DFT results

Formula & Space group & Case & Method & Remark & Result \\
\hline
interstitial H near the interface of amorphous HfO2 on amorphous InGaZnO4 & - & 1.0 Å into the amorphous InGaZnO4 from interface 2, bonded to 1 O at charge +1, bonded to 1 Hf + 2 Zn at charge -1 & TASK & one site in one model; one charge is only metastable; the same calculation in HSE06 missed its lab check & ε(+1/-1) − E$_{VBM}$, a-InGaZnO$_4$ 3.40 eV \\
Σ3 (22$\bar{1}$)/(001)[1$\bar{1}$0] asymmetric tilt grain boundary in CsCl-type NiAl & - & - & r²SCAN & - & maximum interstitial hole radius (hole center to nearest nucleus) 2.06 angstrom \\
gaseous RhF2(NH2) & - & name: amidodifluororhodium & r2SCAN-D4//ωB97X-D3(BJ) & not checked against measurements; a ground state's spin is unsure & vertical ionization energy 9.61 eV; adiabatic IP 9.39 eV; vertical electron affinity (VEA) 1.87 eV; adiabatic electron affinity E$_{ea}$ 2.36 eV \\
the aqueous reaction NH3 + Al(OH)2(OAl(OH)2(H2O))(H2O) → Al(OH)2(NH2)(H2O) + Al(OH)3(H2O) & - & undissociated molecules at 1 mol/L in pure water, no explicit solvent & DLPNO-CCSD(T)/CBS//B3LYP-D4 plus ωB97M-V/SMD solvation & checked against only a few measurements & reaction Gibbs energy Δ$_r$G at 25 °C 8.9 kJ/mol \\
amorphous Al$_2$O$_3$ with 7.2×10¹⁴ OH/cm² & - & reaction O-[C3H9Si]* + MoCp2H2 → O-MoH(C5H5)2* + [C3H9Si]H (MoCp2H2 = bis(cyclopentadienyl)dihydridomolybdenum) at a full inhibitor layer of (dimethylamino)trimethylsilane (bound by SiMe3(NMe2) + H* → SiC3H9* + C2H7N; 2.7 per nm²), 1.11 nm² cell, gas at 10 Pa & transition-state theory on ωB97M-V//r2SCAN+rVV10 & not checked against measurements; one patch of a glass that a learned potential made; the slab has a lower form; with estimated vibrations & lg(k$_{des}$/s⁻¹) for gaseous product desorption, T = 250 °C 12.7 \\
homogeneous gas-phase reaction of MoO$_2$F$_2$ with SiH$_3$N(CH$_3$)$_2$ producing MoO$_2$(N(CH$_3$)$_2$)F with release of SiH$_3$F & - & - & transition-state theory with Eckart tunneling on ωB97M-V//ωB97X-D3(BJ) & not checked against measurements; overstated, as the saddle lies below the reactants & base-10 logarithm of the high-pressure-limit probability of reaction per collision at 100 °C -3.1; base-10 logarithm of the high-pressure-limit probability of reaction per collision at 200 °C -3.8; base-10 logarithm of the high-pressure-limit probability of reaction per collision at 300 °C -4.3; base-10 logarithm of the high-pressure-limit probability of reaction per collision at 400 °C -4.6 \\
Mo(NH$_3$)(PF$_3$)$_5$ adsorbed on the Mo/N-terminated (001) surface of β-Mo$_2$N & - & - & rev-vdW-DF2 & this method missed its lab check & formation energy (reference states: Mo(s), HF(g), PH$_3$(g), NH$_3$(g), H$_2$(g)) -10.80 eV \\
the reaction ZrCp2* → Zr(Cp)* + (Cp)* on Si-terminated ZrSi2(021) (axes c < a < b) & - & - & harmonic transition-state theory on rev-vdW-DF2 & this method missed its lab check on barriers; DFT didn't follow the whole path & log10(k$_1$/s⁻¹), forward step, T = 200 °C 0.7; log10(k$_1$/s⁻¹), forward step, T = 300 °C 3.0; log10(k$_1$/s⁻¹), forward step, T = 400 °C 4.6; base-10 logarithm of the per-site reverse rate constant in s⁻¹ at 300 °C and unit coverages 0.3 \\
RuO$_4$ adsorbate on the clean (110) surface of tungsten & - & coverage 0.88 per nm², reacted: split into Ru (on W) and 4 × O (on W), 4 Ru-O bonds opened & vdW-DF2 & the same calculation in r2SCAN+rVV10 missed its lab check; other products may be lower & reactive adsorption energy from the gas (negative if exothermic) -12.37 eV \\
polar Pca2₁ orthorhombic HfO$_2$ & - & clamped to the polar phase's (111) plane at +1% biaxial strain, in its own lowest orientation & LDA & not checked against measurements & film energy relative to the polar orthorhombic phase (Pca2_1) film 0.0 meV per formula unit \\
4H-SiC/SiO$_2$ heterostructure formed on the polar faces & - & C atom (bonded to 1 C at 1.47 Å and 3 Si at 1.83 to 1.92 Å; bonded to the added C; 3.4 Å into the 4H-SiC from the interface at the C face (000-1) of 4H-SiC) at interstitial C (charge -1; spin moment 1 μB; 2.2 Å into the 4H-SiC from the interface at the C face (000-1) of 4H-SiC) in a stack & r2SCAN ΔSCF on HSE06 geometries & atoms' shifts narrowly missed their lab check; one small model of the interface; the mean of any spin-split line & C 1s core-level shift relative to the same atom in the defect-free structure -0.44 eV \\
gas-phase dissociative ionization e⁻ + Nb(NMe2)3 → Nb(NMe2)2⁺ + NMe2 + 2 e⁻ & - & - & B2GP-PLYP-D3(BJ)//ωB97X-D3(BJ) & not checked against measurements & thermochemical reaction threshold ΔE(0 K) 8.97 eV \\
the reaction BBB* → B2* + B* on Al-terminated Al3Ti(110) & - & - & harmonic transition-state theory on r2SCAN+rVV10//rev-vdW-DF2 & the same calculation in rev-vdW-DF2 missed its lab check on barriers; the surface itself rearranges; the saddle has no imaginary mode on a rigid slab & log10(k$_1$/s⁻¹), forward step, T = 200 °C -1.4; log10(k$_1$/s⁻¹), forward step, T = 300 °C 1.2; log10(k$_1$/s⁻¹), forward step, T = 400 °C 2.9; base-10 logarithm of the per-site reverse rate constant in s⁻¹ at 300 °C and unit coverages 7.6 \\
ScGe (scandium monogermanide) & Cmcm & (111) top surface, current in that plane and perpendicular to [1-10], single crystal with fully diffuse surfaces & r2SCAN + a Boltzmann size-effect model & not checked against measurements; its bulk resistivity comes from a calculation that missed its lab check & ρ$_{film}$ (5 nm, 295 K) 62.6 micro-ohm cm; ρ$_{film}$ (10 nm, 295 K) 49.4 micro-ohm cm; ρ$_{film}$ (20 nm, 295 K) 42.1 micro-ohm cm \\
low-density amorphous InGaZnO$_4$ (5.24 g/cm³) & - & 24 Ga atoms, defect-free, quenched sample 6 & r²SCAN & not checked against measurements; a learned potential made the glass & mean initial-state 1s binding energy of the 21 Ga atoms bound to 4 O minus that of all Ga atoms 0.00 eV; mean initial-state 1s binding energy of the 3 Ga atoms bound to 5 O minus that of all Ga atoms -0.01 eV \\
non-crystalline In-Ga oxide of metal composition In:Ga = 1:5 & - & O atom (bonded to 3 Ga; to 1 In and 2 Ga without the defect; 2.70 Å from the defect) at interstitial H (charge -1; as a hydroxyl; nearest metals Ga at 2.4 Å, Ga at 2.7 Å, In at 2.7 Å, Ga at 2.9 Å and Ga at 3.6 Å) & r²SCAN & not checked against measurements; a learned potential made the glass; metals trap two of the electrons, and in HSE06 such forms are almost never as stable as charge +1; includes a lasting rearrangement of the glass; without the cell's charged background, about 0.2 eV higher per unit of positive charge; with the core hole its sign may differ & O 1s binding energy shift without final-state effects, relative to the O average in the defect-free film -0.47 eV; ΔE$_B$(O 1s, initial state) with respect to the same site in the defect-free cell -0.42 eV \\
gaseous GeMe3I & - & name: iodotrimethylgermane & ωB97X-D3(BJ) & - & Ge partial atomic charge (Hirshfeld) 0.38 e; stockholder (Hirshfeld) charge on each methyl ligand -0.07 e; I partial atomic charge (Hirshfeld) -0.18 e \\
scandium-doped tetragonal ZrO$_2$ (P42/nmc), 6.25% of cation sites, with O vacancies on 1.56% (compensating) plus 1.56% (uncompensated) of O sites & - & stress-free, one quasi-random Zr30Sc2O62 cell & r²SCAN & not checked against measurements & shortest lattice parameter of the pseudocubic cell 5.087 angstrom; pseudocubic lattice parameter b$_{pc}$, with a$_{pc}$ ≤ b$_{pc}$ ≤ c$_{pc}$ 5.087 angstrom; largest pseudocubic lattice parameter 5.199 angstrom \\
LaLuO$_3$ perovskite & - & stress-free, space group Pnma, pseudocubic axes a ≤ b ≤ c, single domain at 0 K and fixed strain & GGA-PBEsol & - & smallest principal component of the static permittivity tensor 26.6; median eigenvalue of the static permittivity tensor ε$_s$ 30.1; largest principal zero-frequency dielectric constant 36.1 \\
gas-phase dissociation HfCl(NMe2) → HfCl + NMe2 & - & - & ωB97M-V//ωB97X-D3(BJ) & not checked against measurements; the spin-orbit correction may lower a closed shell slightly too much & bond dissociation energy D_0 4.03 eV \\
clean Cu$_2$O(111) surface & - & ordered monolayer of the thiol C7H8S (R-SH → RS* + H*, R = benzyl, H* on a surface anion), 3.23 molecules per nm², 1 per cell & BEEF-vdW on rev-vdW-DF2 geometries & this kind of calculation missed its lab check; such changes were mostly too negative; a non-stoichiometric surface may be more stable; includes a rearrangement of the surface & vacuum level shift ΔE$_{vac}$ on coating, excluding band bending -1.14 eV \\
pristine Ta(110) & - & C atom (in C2H5O; bonded to 3 H and C) of reacted EtOH (split into C2H5O (on Ta) and H (on Ta)), coverage 0.81 per nm² & RPBE ΔSCF on r2SCAN+rVV10 geometries & not checked against measurements; other products may be lower & core-level C 1s binding-energy shift (relative to C bonded to 3 H and C in gaseous EtOH, after adding the adsorbate-free surface's work function) -1.06 eV \\
Si(100)-(2×1)-H with singly H-terminated dimer atoms & - & reaction Si-H* + HfCl4 → Si-HfCl3* + HCl (ligand exchange on a hydrogen-ended surface), 1.18 nm² cell & ωB97M-V//r2SCAN+rVV10 & not checked against measurements & binding energy before reaction (negative if bound) -0.59 eV; reaction energy after desorption of the gaseous product, relative to the separated reactants 1.38 eV; pre-desorption reaction energy, from separated reactants to adsorbed products 0.99 eV; E$_{des}$ of the gaseous product 0.39 eV \\
e + Al(O$_2$CH)$_3$ → O$_2$CH + Al(O$_2$CH)$_2$+ + 2e (dissociative ionization, gas phase) & - & - & r2SCAN-D4//ωB97X-D3(BJ) & not checked against measurements & thermochemical reaction threshold ΔE(0 K) 11.89 eV \\